diyttrium carbide (0001)/cubic zirconia(111) junction | r²SCAN+rVV10 (remark: this method failed a lab check: work of separation) | work of separation 1.86 J/m²
P63/mmc Na3As(0001) on P63/mmc BN(0001) | r²SCAN+rVV10 | work of separation 0.241 J/m² | shortest distance across 3.03 Å | interface dipole 0.359 eV
monoclinic molybdenum dioxide (10-1)/lithium sulfide (110) junction | r²SCAN+rVV10 (remark: this method failed a lab check: work of separation) | work of separation 0.847 J/m²
Pt3Sn(111) on HfSiO4(100) (zircon structure) | r²SCAN+rVV10 (remark: this method failed a lab check: a work of adhesion's change between two substrates) | work of separation 0.780 J/m² | work of adhesion (at most twice the metal's surface energy) 0.777 J/m² | contact angle 123 degrees
sodium(110)/iron platinum (101) junction | r²SCAN+rVV10 | work of separation 1.54 J/m² | shortest distance across 2.85 Å | contact potential -1.95 eV
ZrRu(110)/calcium titanium silicate (100) junction | r²SCAN+rVV10 (remark: this method failed a lab check: work of separation) | work of separation 1.68 J/m²
R-3m Sb(0001) on P21/c TaON(100) | r²SCAN+rVV10 (remark: this method failed a lab check: work of separation) | work of separation 0.373 J/m²
germanium monosulfide (001)/rhombohedral germanium telluride (11-20) junction | r²SCAN+rVV10 | work of separation 0.331 J/m² | shortest distance across 2.64 Å | interface dipole 0.0735 eV
lanthanum tristannide (110)/NdHg(110) junction | r²SCAN+rVV10 | work of separation 1.76 J/m² | shortest distance across 3.03 Å | contact potential 0.797 eV
magnesium(0001)/silver indium sulfide (101) junction, fit 4 | r²SCAN+rVV10 (remark: this method failed a lab check: work of separation) | work of separation 1.05 J/m²
AgIn5Se8(001)/rubidium manganese fluoride (100) junction | r²SCAN+rVV10 | work of separation 0.473 J/m² | shortest distance across 2.43 Å | interface dipole -0.159 eV
scandium trialuminide (100)/Ca3PN(100) junction, fit 2 | r²SCAN+rVV10 (remark: this method failed a lab check: work of separation) | work of separation 1.68 J/m²
rhombohedral germanium telluride (11-20)/yttrium fluoride (010) junction | r²SCAN+rVV10 | work of separation 0.222 J/m² | shortest distance across 2.89 Å | interface dipole 0.0971 eV
SrHg(111)/ruthenium(0001) junction | r²SCAN+rVV10 | work of separation 2.46 J/m² | shortest distance across 2.81 Å | contact potential -1.98 eV
Ibam SiS2(100) on P63/mmc MoSe2(0001), fit 2 | r²SCAN+rVV10 | work of separation 0.149 J/m² | shortest distance across 3.61 Å | interface dipole -0.0835 eV
lithium(110)/NbIr(100) junction, fit 4 | r²SCAN+rVV10 | work of separation 2.81 J/m² | shortest distance across 2.57 Å | contact potential -1.14 eV
LuRh2(110)/copper(100) junction, fit 4 | r²SCAN+rVV10 | work of separation 3.57 J/m² | shortest distance across 2.43 Å | contact potential -0.180 eV
Cmcm Sr3Sn2O7(100) on Pm-3m BaSnO3(100) | r²SCAN+rVV10 | work of separation 2.96 J/m² | shortest distance across 2.03 Å | interface dipole -1.37 eV
Fm-3m Rh(111) on P-3m1 PdTe2(0001) | r²SCAN+rVV10 | work of separation 2.51 J/m² | shortest distance across 2.50 Å | contact potential 0.377 eV
rock-salt niobium nitride (100)/potassium magnesium fluoride (100) junction | r²SCAN+rVV10 (remark: this method failed a lab check: work of separation) | work of separation 0.627 J/m²
body-centered cubic tungsten(110)/Co2MnAl(110) junction | r²SCAN+rVV10 | work of separation 5.43 J/m² | shortest distance across 2.45 Å | contact potential -0.0335 eV
I41/amd Sn(110) on R-3m Bi(0001), fit 3 | r²SCAN+rVV10 | work of separation 0.563 J/m² | shortest distance across 3.07 Å | contact potential 0.406 eV
PtAl(100)/cubic tantalum nitride (100) junction | r²SCAN+rVV10 | work of separation 2.08 J/m² | shortest distance across 2.63 Å | contact potential 1.39 eV
scandium(III) selenide (001)/copper(I) sulfide (100) junction | r²SCAN+rVV10 | work of separation 0.681 J/m² | shortest distance across 2.41 Å | interface dipole -0.562 eV